Simulation summary

Task: estimate the r2SCAN-L result for CoB (I4_1/amd, #141) (remark: doubtful: it includes the strain energy of another functional's geometry).
Answer: E_form -0.29 eV atom⁻¹

Q: What does HSE give for PbNiC2O6 (R-3m, #166) (remark: doubtful: it includes the strain energy of another functional's geometry)?
A: The E_form is -1.42 eV atom⁻¹.

Task: estimate the GGA-PBEsol result for Li2HgSiSe4 (Aem2, #39).
Answer: E_form -0.71 eV atom⁻¹

Task: estimate the r²SCAN result for Li2BaCrO4 (I-42m, #121).
Answer: E_form -2.41 eV atom⁻¹

Task: estimate the r²SCAN result for ordered Sn0.5Si0.5O2 (P321, #150).
Answer: E_form -2.21 eV atom⁻¹

Q: What does r2SCAN+rVV10 give for Sr4Cd5La (P4/mmm, #123)?
A: The E_form is -0.34 eV atom⁻¹.

Q: What does GGA-PBEsol give for Ba5Si (P4/mmm, #123)?
A: The E_form is -0.08 eV atom⁻¹.

Q: What does rev-vdW-DF2 give for ordered GeMgSe0.5Te1.5 (P3m1, #156)?
A: The E_form is -0.34 eV atom⁻¹.

Task: estimate the SevenNet-l3i5 (machine-learned potential) result for La4CoBi2 (I4/mmm, #139).
Answer: E_form -0.69 eV atom⁻¹

Task: estimate the MACE-MPA-0 (machine-learned potential) result for Sc2MnNi2 (Immm, #71) (remark: not the ground state).
Answer: E_form -0.37 eV atom⁻¹

Task: estimate the GGA-PBEsol result for MoRhCoCu (F-43m) (remark: not the ground state).
Answer: E_form 0.10 eV atom⁻¹

Task: estimate the GGA-PBEsol result for Hf3Zr2TiPd6 (Cmm2, #35).
Answer: E_form -0.59 eV atom⁻¹

Task: estimate the r²SCAN result for Cd5OSe4 (I-4m2).
Answer: E_form -0.79 eV atom⁻¹

Q: What does MS1 give for LaHfSbO6 (P312, #149)?
A: The E_form is -2.88 eV atom⁻¹.

Q: What does r²SCAN give for MgIrNiGa (F-43m, #216)?
A: The E_form is -0.44 eV atom⁻¹.

Q: What does PBEsol+D3 give for CsNa2As (Pmmn, #59)?
A: The E_form is -0.38 eV atom⁻¹.

Q: What does PET-MAD-S 1.6 (machine-learned potential) give for ordered Zr0.5Ti0.5GeSe (P4mm, #99)?
A: The E_form is -1.02 eV atom⁻¹.

Task: estimate the rev-vdW-DF2 result for TiPtS3Se (Pm, #6).
Answer: E_form -0.89 eV atom⁻¹

Q: What does SCAN give for BaPb4Se5 (Immm, #71) (remark: doubtful: it includes the strain energy of another functional's geometry)?
A: The E_form is -0.94 eV atom⁻¹.

Task: estimate the GGA-PBEsol result for ordered Mg0.375Hg0.125Zn0.5Se (P3m1, #156).
Answer: E_form -0.79 eV atom⁻¹

Q: What does OFR2 give for HgPbSe (P3m1, #156)?
A: The E_form is -0.31 eV atom⁻¹.

Q: What does r²SCAN give for Fe9Al2Si (P-3m1, #164)?
A: The E_form is -0.19 eV atom⁻¹.

Q: What does vdW-DF give for MgNi2O5 (Cmcm, #63) (in the ferromagnetic phase) (remark: doubtful: it includes the strain energy of another functional's geometry)?
A: The E_form is -1.21 eV atom⁻¹.

Q: What does GGA-PBEsol give for ordered In0.5Al0.5P0.5Sb0.5 (R3m, #160) (remark: doubtful: it includes the strain energy of another functional's geometry)?
A: The E_form is -0.14 eV atom⁻¹.